Crystal & Space group & System & Method & Remark & Result \\
\hline
hafnium zirconate & Pc & Zr-site Al (AlZr), N↑ − N↓ equivalent to 2 μB at q = +1 and 1 μB at q = 0 & r2SCAN meta-GGA & the same atoms are lower as another defect; one charge would lose its carrier to a band; the host itself traps this carrier about as well; this method missed its lab check & trap level E$_t$ − E$_v$ (+1/0) -0.10 eV; trap depth E$_c$ − E$_t$ (+1/0) 4.56 eV \\
self-trapped holes (a peroxide at charge +2) in amorphous In-Ga-Zn oxide (In:Ga:Zn = 1:4:1) & - & average over sites at the VBM & r2SCAN meta-GGA & a learned potential made the glass; not checked against measurements, and a related check on crystals missed & trap level E$_t$ − E$_v$ (+2/0) -0.03 eV \\
β-carborundum & - & Si-site Mg (MgSi), N↑ − N↓ equivalent to 2 μB at q = 0 and 1 μB at q = -1 & HSE06 hybrid DFT & - & trap level E$_t$ − E$_v$ (0/-1) 0.79 eV; trap depth E$_c$ − E$_t$ (0/-1) 1.43 eV \\
monoclinic zirconium oxide & - & Zr-site Sb (SbZr), N↑ − N↓ equivalent to 1 μB at q = 0 and 0 μB at q = -1 & HSE06 hybrid DFT & one charge is never the lowest (negative U) & trap level E$_t$ − E$_v$ (0/-1) 2.79 eV; trap depth E$_c$ − E$_t$ (0/-1) 2.50 eV \\
monoclinic gallia & - & Ti-vacancy pair (TiGa–VO), with the Ga site 6-coordinated by O (⟨d⟩ = 2.00 Å) and the O site 4-coordinated by Ga (⟨d⟩ = 2.01 Å), net spin moment 1 μ_B at q = +2, 0 μ_B at q = +1, q = +1 metastable & DD-r2SCAN & one charge is never the lowest (negative U); it has rearranged away from the named sites; the pair isn't bound at some charges & trap level E$_t$ − E$_v$ (+2/+1) 3.63 eV; trap depth E$_c$ − E$_t$ (+2/+1) 1.91 eV \\
c-boron nitride & - & B-site vanadium & HSE06 hybrid DFT & less sure for a partly filled d or f shell; a charge may not be stable; the host's gap may be too narrow; this method missed its lab check & trap level E$_t$ − E$_v$ (+2/+1) 0.25 eV; trap depth E$_c$ − E$_t$ (+2/+1) 5.54 eV \\
α-Al2O3 & R-3c & Ge on Al's site next to a vacancy of O, net spin 0 μB at charge +1 and 1 μB at charge 0 & HSE06 hybrid DFT & - & trap level E$_t$ − E$_v$ (+1/0) 5.71 eV; trap depth E$_c$ − E$_t$ (+1/0) 2.40 eV \\
zinc-blende aluminum monophosphide & - & P-site Te (TeP) & r2SCAN with HSE06 band edges + a hydrogenic model with r2SCAN's band mass & this method missed its lab check & trap level E$_t$ − E$_v$ (+1/0) 2.23 eV; trap depth E$_c$ − E$_t$ (+1/0) 0.05 eV \\
HfO2 & P42/nmc & Rh on Hf's site & HSE06 hybrid DFT & less sure for a partly filled d or f shell; the host's gap may be too narrow & trap level E$_t$ − E$_v$ (+2/0) 1.73 eV; trap depth E$_c$ − E$_t$ (+2/0) 4.61 eV; trap level E$_t$ − E$_v$ (0/-1) 2.53 eV; trap depth E$_c$ − E$_t$ (0/-1) 3.81 eV; trap level E$_t$ − E$_v$ (-1/-2) 3.29 eV; trap depth E$_c$ − E$_t$ (-1/-2) 3.05 eV \\
single N adatom on a freestanding 1T-SnSe$_2$ monolayer & - & - & r2SCAN+rVV10 + spin-orbit coupling & the same atoms are lower as another defect; such values missed their lab check & trap level E$_t$ − E$_v$ (+2/+1) -0.46 eV; trap depth E$_c$ − E$_t$ (+2/+1) 1.53 eV; (+2/+1) transition level referenced to vacuum -6.75 eV; trap level E$_t$ − E$_v$ (+1/0) 0.13 eV; trap depth E$_c$ − E$_t$ (+1/0) 0.95 eV; (+1/0) transition level referenced to vacuum -6.17 eV \\
YAl$_3$N$_4$ & Cm & Al-site Pt (PtAl), atomically ordered alloy, substitution at the 2a Wyckoff site, 4 neighbouring N atoms, average site–N distance 1.95 Å & G₀W₀@r2SCAN + r2SCAN relaxation energies & spin-orbit coupling matters here, and is left out; less sure for a partly filled d or f shell; the host's gap may be too narrow; not converged with the cell's size; not checked against measurements & trap level E$_t$ − E$_v$ (+2/+1) 0.84 eV; trap level E$_t$ − E$_v$ (+1/0) 1.17 eV; trap level E$_t$ − E$_v$ (0/-1) 1.90 eV \\
Ge$_4$SeS$_3$ & P$\bar{1}$ & Ge-site Au (AuGe), ordered alloy, 2i site coordinated by 2 S and 1 Se, mean distance 2.48 Å & DD-RSH-CAM & spin-orbit coupling matters here, and is left out; less sure for a partly filled d or f shell; this method missed its lab check & trap level E$_t$ − E$_v$ (-1/-3) 1.25 eV; trap depth E$_c$ − E$_t$ (-1/-3) 0.33 eV \\
wurtzite beryllium monoxide & - & F-vacancy pair (FO–VO), most favourable atomic arrangement for each defect charge & r2SCAN meta-GGA & its two charges lie on unlike sites or axes; not checked against measurements & trap level E$_t$ − E$_v$ (0/-1) 6.65 eV; pressure derivative of the (0/-1) level position above the valence-band maximum 17 meV/GPa; rate of change with pressure of E$_C$ − E$_T$ for the (0/-1) level 33 meV/GPa \\
ZB gallium monoarsenide & - & Si-vacancy pair (SiAs–VGa), most favourable atomic arrangement for each defect charge & HSE06 hybrid DFT & the pair may not be bound & trap level E$_t$ − E$_v$ (-2/-3) 1.15 eV; pressure derivative of the (-2/-3) level position above the valence-band maximum 4 meV/GPa; rate of change with pressure of E$_C$ − E$_T$ for the (-2/-3) level 113 meV/GPa \\
bixbyite indium sesquioxide & - & H-O pair (H$_\text{i}$–O$_\text{i}$), overall spin moment 1 μB when the defect charge is +2, 0 μB when it is +1, metastable arrangement when it is +2 & HISS & the pair isn't bound at some charges; the host itself traps this carrier about as well; this method missed its lab check & trap level E$_t$ − E$_v$ (+2/+1) 0.66 eV; trap depth E$_c$ − E$_t$ (+2/+1) 2.88 eV \\
C & Fd-3m & O on C's site next to a vacancy of C, net spin 3 μB at charge -1 and 2 μB at charge -2 & r2SCAN meta-GGA & the spin is unsure; this method missed its lab check & trap level E$_t$ − E$_v$ (-1/-2) 4.33 eV; trap depth E$_c$ − E$_t$ (-1/-2) 0.03 eV \\
quartz (silicon(IV) oxide) & P3$_2$21 & Al-Al pair (AlSi–AlSi), most favourable atomic arrangement for each defect charge & DD-r2SCAN & not checked against measurements & trap level E$_t$ − E$_v$ (0/-1) 2.40 eV; pressure derivative of the (0/-1) level position above the valence-band maximum -30 meV/GPa; rate of change with pressure of E$_C$ − E$_T$ for the (0/-1) level 159 meV/GPa \\
3R-MoS2 & R3m & interstitial Mn & DD-RSH-CAM & a lower state may be missing; a less sure level; may be too deep; less sure for a partly filled d or f shell; this method missed its lab check & trap level E$_t$ − E$_v$ (+2/+1) 0.94 eV; trap depth E$_c$ − E$_t$ (+2/+1) 0.38 eV; trap level E$_t$ − E$_v$ (+1/0) 1.21 eV; trap depth E$_c$ − E$_t$ (+1/0) 0.11 eV \\
Ga7AlAs8 & F-43m & Re on Ga's site, an ordered alloy, on the 4a site with 4 As neighbours at a mean 2.46 Å & DD-RSH-CAM & spin-orbit coupling matters here, and is left out; less sure for a partly filled d or f shell & trap level E$_t$ − E$_v$ (+1/0) 0.35 eV; trap depth E$_c$ − E$_t$ (+1/0) 1.36 eV \\
rhombohedral dibismuth tritelluride & R$\bar{3}$m & Te-site H (HTe), at the 6c lattice site, which has 3 bismuth and 2 tellurium atoms as neighbours (mean distance 3.36 Å) & r2SCAN+rVV10 with HSE06 band edges & a charge may not be stable; spin-orbit coupling matters here, and is left out; this method missed its lab check & trap level E$_t$ − E$_v$ (+1/-3) 0.58 eV; trap depth E$_c$ − E$_t$ (+1/-3) 0.26 eV \\
BiSbTe$_3$ & P2/m & Zn interstitial (Zn$_\text{i}$), ordered phase of the alloy & DD-RSH-CAM & an unsure finite-size correction; a lower state may be missing; spin-orbit coupling matters here, and is left out; this method missed its lab check & trap level E$_t$ − E$_v$ (+2/0) 0.30 eV; trap depth E$_c$ − E$_t$ (+2/0) 0.17 eV \\
cubic boron monoarsenide & - & B-site vanadium, most favourable atomic arrangement for each defect charge & HSE06 hybrid DFT & not checked against measurements & trap level E$_t$ − E$_v$ (0/-1) 1.55 eV; pressure derivative of the (0/-1) level position above the valence-band maximum -37 meV/GPa; rate of change with pressure of E$_C$ − E$_T$ for the (0/-1) level 30 meV/GPa \\
wurtzite GaN & P63mc & Si on Ga's site next to a vacancy of Ga, net spin 2 μB at charge 0 and 1 μB at charge -1 & r2SCAN meta-GGA & the spin is unsure; this method missed its lab check & trap level E$_t$ − E$_v$ (0/-1) 1.01 eV; trap depth E$_c$ − E$_t$ (0/-1) 1.35 eV \\
zinc-blende GaP & F-43m & Ba on Ga's site & HSE06 hybrid DFT & not converged with the cell's size; not checked against measurements & trap level E$_t$ − E$_v$ (+1/0) 0.52 eV; trap depth E$_c$ − E$_t$ (+1/0) 1.74 eV \\